UIClF in R3m, no. 160 | r2SCAN+rVV10 | 6d orbital population per U atom (occupied states) 1.2 | occupied U 6d band center relative to the valence band maximum -5.28 eV | 5f orbital population per U atom (occupied states) 3.2 | occupied U 5f band center relative to the valence band maximum -0.12 eV | 5p orbital population per I atom (occupied states) 5.2 | occupied I 5p band center relative to the valence band maximum -3.23 eV
ScTiCu$_{4}$Ga$_{2}$ in P4/mmm, no. 123 | DFT (r2SCAN) | 4s orbital population per Ga atom (occupied states) 1.2 | band center ε_4s − E$_{F}$ of occupied Ga states -7.47 eV | 4p orbital population per Ga atom (occupied states) 3.0 | band center ε_4p − E$_{F}$ of occupied Ga states -3.47 eV
PtAgZn2 in P4/mmm | DFT (r2SCAN) | 5d orbital population per Pt atom (occupied states) 9.3 | band center ε_5d − E$_{F}$ of occupied Pt states -3.79 eV | 4d orbital population per Ag atom (occupied states) 9.9 | band center ε_4d − E$_{F}$ of occupied Ag states -5.52 eV | 3d orbital population per Zn atom (occupied states) 10 | band center ε_3d − E$_{F}$ of occupied Zn states -7.82 eV
C21H15BrN2S in P-1 | r2SCAN+rVV10 | 2p orbital population per C atom (occupied states) 2.8 | occupied C 2p band center relative to the valence band maximum -5.49 eV | 1s orbital population per H atom (occupied states) 0.7 | occupied H 1s band center relative to the valence band maximum -6.58 eV | 2p orbital population per N atom (occupied states) 3.4 | occupied N 2p band center relative to the valence band maximum -5.18 eV
Ag2Zn3Al7 in P2/m | DFT (r2SCAN) | 4d orbital population per Ag atom (occupied states) 9.8 | band center ε_4d − E$_{F}$ of occupied Ag states -5.82 eV | 3d orbital population per Zn atom (occupied states) 9.9 | band center ε_3d − E$_{F}$ of occupied Zn states -7.96 eV | 3p orbital population per Al atom (occupied states) 2.4 | band center ε_3p − E$_{F}$ of occupied Al states -4.13 eV
La$_{6}$Rh$_{3}$P in P2$_{1}$/m, no. 11 | DFT (r2SCAN) | 5d orbital population per La atom (occupied states) 2.0 | band center ε_5d − E$_{F}$ of occupied La states -2.08 eV | 4f orbital population per La atom (occupied states) 0.2 | band center ε_4f − E$_{F}$ of occupied La states -2.14 eV | 4d orbital population per Rh atom (occupied states) 8.3 | band center ε_4d − E$_{F}$ of occupied Rh states -2.70 eV
K$_{3}$Cr$_{4}$O$_{12}$(PO$_{4}$) in Cc, no. 9 | DFT (r2SCAN) | 3p orbital population per K atom (occupied states) 6.0 | occupied K 3p band center relative to the valence band maximum -10.45 eV | 3d orbital population per Cr atom (occupied states) 3.9 | occupied Cr 3d band center relative to the valence band maximum -3.35 eV | 3p orbital population per P atom (occupied states) 1.0 | occupied P 3p band center relative to the valence band maximum -5.98 eV
Gd$_{6}$OsO$_{12}$ in R$\bar{3}$, no. 148 | DFT (r2SCAN) | 5d orbital population per Gd atom (occupied states) 1.2 | occupied Gd 5d band center relative to the valence band maximum -3.24 eV | 4f orbital population per Gd atom (occupied states) 7.1 | occupied Gd 4f band center relative to the valence band maximum -2.96 eV | 5d orbital population per Os atom (occupied states) 5.0 | occupied Os 5d band center relative to the valence band maximum -5.08 eV
Na$_{2}$Pa$_{2}$ZrSe$_{6}$ in C2/m, no. 12 | r2SCAN+rVV10 | 6d orbital population per Pa atom (occupied states) 2.6 | 5f orbital population per Pa atom (occupied states) 1.8 | band center ε_5f − E$_{F}$ of occupied Pa states -1.29 eV | 4d orbital population per Zr atom (occupied states) 2.8 | band center ε_4d − E$_{F}$ of occupied Zr states -2.92 eV | 4p orbital population per Se atom (occupied states) 4.5
MgNiRuGe in F-43m | DFT (r2SCAN) | 3d orbital population per Ni atom (occupied states) 9.0 | band center ε_3d − E$_{F}$ of occupied Ni states -2.36 eV | 4d orbital population per Ru atom (occupied states) 7.9 | band center ε_4d − E$_{F}$ of occupied Ru states -2.62 eV | 4s orbital population per Ge atom (occupied states) 1.4 | band center ε_4s − E$_{F}$ of occupied Ge states -10.22 eV
HBr phase III in Cmc21 | r2SCAN+rVV10 | 1s orbital population per H atom (occupied states) 0.6 | occupied H 1s band center relative to the valence band maximum -4.70 eV | 4p orbital population per Br atom (occupied states) 5.2 | occupied Br 4p band center relative to the valence band maximum -1.68 eV
Ni$_{8}$N in Fm$\bar{3}$m, no. 225 | DFT (r2SCAN) | 3d orbital population per Ni atom (occupied states) 8.8 | band center ε_3d − E$_{F}$ of occupied Ni states -2.11 eV | 2p orbital population per N atom (occupied states) 4.2 | band center ε_2p − E$_{F}$ of occupied N states -7.56 eV
LaIr$_{4}$Ga in P6/mmm, no. 191 | DFT (r2SCAN) | 5d orbital population per La atom (occupied states) 2.1 | band center ε_5d − E$_{F}$ of occupied La states -3.05 eV | 4f orbital population per La atom (occupied states) 0.2 | band center ε_4f − E$_{F}$ of occupied La states -1.79 eV | 5d orbital population per Ir atom (occupied states) 7.9 | band center ε_5d − E$_{F}$ of occupied Ir states -3.01 eV
Gd$_{2}$Pd$_{2}$In in P4/mbm, no. 127 | DFT (r2SCAN) | 5d orbital population per Gd atom (occupied states) 2.0 | band center ε_5d − E$_{F}$ of occupied Gd states -2.43 eV | 4f orbital population per Gd atom (occupied states) 7.1 | band center ε_4f − E$_{F}$ of occupied Gd states -5.41 eV | 4d orbital population per Pd atom (occupied states) 9.3 | band center ε_4d − E$_{F}$ of occupied Pd states -3.39 eV
NbAl in P4/mmm, no. 123 | DFT (r2SCAN) | 4d orbital population per Nb atom (occupied states) 4.4 | band center ε_4d − E$_{F}$ of occupied Nb states -2.37 eV | 3p orbital population per Al atom (occupied states) 2.1 | band center ε_3p − E$_{F}$ of occupied Al states -3.46 eV
Ca$_{2}$Rh$_{12}$Ge$_{7}$ in P$\bar{6}$, no. 174 | DFT (r2SCAN) | 4d orbital population per Rh atom (occupied states) 8.4 | band center ε_4d − E$_{F}$ of occupied Rh states -2.60 eV | 4s orbital population per Ge atom (occupied states) 1.4 | band center ε_4s − E$_{F}$ of occupied Ge states -9.51 eV | 4p orbital population per Ge atom (occupied states) 2.8 | band center ε_4p − E$_{F}$ of occupied Ge states -3.97 eV
Li4CrWPo2O12 in P1 | DFT (r2SCAN) | 3d orbital population per Cr atom (occupied states) 3.9 | occupied Cr 3d band center relative to the valence band maximum -4.51 eV | 5d orbital population per W atom (occupied states) 3.1 | occupied W 5d band center relative to the valence band maximum -4.25 eV | 6p orbital population per Po atom (occupied states) 1.7 | occupied Po 6p band center relative to the valence band maximum -4.14 eV
MgMn$_{2}$S$_{4}$ in I4$_{1}$/amd, no. 141 | DFT (r2SCAN) | 3d orbital population per Mn atom (occupied states) 5.2 | occupied Mn 3d band center relative to the valence band maximum -3.23 eV | 3p orbital population per S atom (occupied states) 5.0 | occupied S 3p band center relative to the valence band maximum -3.01 eV
MgCr4S8 in R-3m | DFT (r2SCAN) | 3d orbital population per Cr atom (occupied states) 4.7 | band center ε_3d − E$_{F}$ of occupied Cr states -2.19 eV | 3p orbital population per S atom (occupied states) 4.7 | band center ε_3p − E$_{F}$ of occupied S states -2.83 eV
Mg$_{3}$Rh$_{3}$Si$_{8}$ in F$\bar{4}$3m, no. 216 | DFT (r2SCAN) | 4d orbital population per Rh atom (occupied states) 8.5 | band center ε_4d − E$_{F}$ of occupied Rh states -3.40 eV | 3p orbital population per Si atom (occupied states) 2.9 | band center ε_3p − E$_{F}$ of occupied Si states -3.85 eV
Zr$_{5}$CuIn$_{3}$ in P$\bar{6}$2m, no. 189 | DFT (r2SCAN) | 5p orbital population per In atom (occupied states) 2.5 | band center ε_5p − E$_{F}$ of occupied In states -1.83 eV
Fe$_{2}$V$_{3}$P$_{6}$O$_{24}$Te in P1, no. 1 | r2SCAN+U | 2p orbital population per O atom (occupied states) 5.0 | occupied O 2p band center relative to the valence band maximum -4.56 eV | 5s orbital population per Te atom (occupied states) 1.7 | occupied Te 5s band center relative to the valence band maximum -9.73 eV | 5p orbital population per Te atom (occupied states) 1.7 | occupied Te 5p band center relative to the valence band maximum -7.28 eV
C24H24Cl2N8O4Pt in P-1 | r2SCAN+rVV10 | 5d orbital population per Pt atom (occupied states) 8.5 | occupied Pt 5d band center relative to the valence band maximum -1.78 eV | 2p orbital population per C atom (occupied states) 2.6 | occupied C 2p band center relative to the valence band maximum -5.39 eV | 2p orbital population per O atom (occupied states) 4.7 | occupied O 2p band center relative to the valence band maximum -2.88 eV
Cr$_{3}$CoRh$_{4}$ in I4/mmm, no. 139 | DFT (r2SCAN) | 3d orbital population per Cr atom (occupied states) 4.9 | band center ε_3d − E$_{F}$ of occupied Cr states -2.07 eV | 3d orbital population per Co atom (occupied states) 7.6 | band center ε_3d − E$_{F}$ of occupied Co states -3.13 eV | 4d orbital population per Rh atom (occupied states) 8.3 | band center ε_4d − E$_{F}$ of occupied Rh states -2.93 eV